DFT results

We ran r²SCAN on Rh2TaSn (I4/mmm) and found that its states at Fermi level with spin-orbit coupling is 0.69 per eV per atom. When ScCu3 (Pm-3n) is calculated with r²SCAN, the formation energy is -0.2 eV/atom.